Simulation summary

At the DFT-r2SCAN level, the (100) surface of LaSe2 (space group P21/c) shows a specific surface energy of 0.50 J/m^2. At the DFT-r2SCAN level, the (1 0 0) surface plane of Cs2Ti4O9 (cesium titanium oxide) (space group C2/m) shows a specific surface energy of 0.23 J/m^2. At the DFT-r2SCAN level, the (2 1 1) surface plane of CaMgNi4 intermetallic (space group F-43m) shows a specific surface energy of 1.58 J/m^2. According to DFT-r2SCAN, the (11-24) surface of LaHS (space group P63/mmc) has a specific surface energy of 0.99 J/m^2. At the DFT-r2SCAN level, the (12-32) surface plane of CsLi6NbO6 (cesium lithium niobium oxide) (space group R-3m) shows a specific surface energy of 0.65 J/m^2. At the DFT-r2SCAN level, the (10-12) surface plane of TiMoN2 (titanium molybdenum nitride) (space group P63/mmc) shows a specific surface energy of 2.31 J/m^2. According to DFT-r2SCAN, the (0 2 1) surface plane of Sr2ZnSbP (space group Cmc21) (remark: may be polar) has a specific surface energy of 0.77 J/m^2. At the r2SCAN+rVV10 level, the (01-1) surface of Au2SiF8 (space group P-1) shows a specific surface energy of 0.16 J/m^2.